We ran PET-OMat-S (machine-learned potential) on ordered Sc0.6In0.4N (C2/m, #12) (remark: without LO-TO splitting) and found that its highest-frequency Γ mode without LO–TO splitting is 558 cm^-1.
We ran PET-OMat-S (machine-learned potential) on Y2Pt2BiSb (yttrium platinum bismuth antimonide) (R3m, #160) (remark: without LO-TO splitting) and found that its highest-frequency Γ mode without LO–TO splitting is 190 cm^-1.
We ran PET-OMat-S (machine-learned potential) on HfCoSi (F-43m) (remark: without LO-TO splitting) and found that its highest-frequency Γ mode without LO–TO splitting is 256 cm^-1.
When MoSiC2 (P6_3mc, #186) is calculated with PBEsol (remark: without LO-TO splitting), the highest-frequency Γ mode without LO–TO splitting is 778 cm^-1.